DFT results

## Ga$_{2}$Al$_{4}$N$_{5}$P (No. 156), neutral nitrogen self-interstitial (N$_\text{i}$), 36-atom supercell
BLYP results
average DOS within approximately ±0.4 eV of the Fermi level: 0.082 states/eV per atom

## CdPb$_{5}$S$_{6}$ (No. 12)
GGA-PBEsol results
shear sound speed (polycrystalline): 1.939 km/s
Debye temperature derived from elastic moduli: 221.3 K

## Sn4Cd2Te3S3 (Amm2)
HISS results
average DOS within approximately ±0.4 eV of the Fermi level: 0.069 states/eV per atom

## VFe$_{6}$Ga (No. 123), aluminum substituting for gallium (Al$_\text{Ga}$), substituted fraction x = 1/4
GGA-PBEsol results
remark: doubtful
average DOS within approximately ±0.4 eV of the Fermi level: 0.898 states/eV per atom
DOS spin polarization near E$_{F}$: -2.04 %
net spin magnetisation per cell: 36.79 μ_B
max. atomic spin moment m$_{s}$: 2.387 μ_B